## bare Cu(111) surface, one impact of a neutral 15 eV Ar atom, θi = 0° from the normal, aim point 0.1 Å off the center of the widest top-layer gap, impact parameter b = 1.36 Å (top Cu) and 1.47 Å (top Cu), T_slab = 0 K, depth = 0 at the topmost host atom, positive downward
r²SCAN molecular dynamics results
remark: one trajectory, not a mean
potential energy change at 1.3 fs: -0.03 eV
potential energy change at 8.9 fs: 0.01 eV
potential energy change at 16.6 fs: 0.35 eV
potential energy change at 24.5 fs: 1.82 eV
potential energy change at 33.3 fs: 6.57 eV
potential energy change at 37.8 fs: 9.30 eV

## appearance of O⁺ from gaseous SbOF₂ under electron impact (co-products: SbF₂ + 2 e⁻)
r²SCAN-D4//ωB97X-D3(BJ) results
remark: not checked against measurements
thermochemical threshold at 0 K: 17.03 eV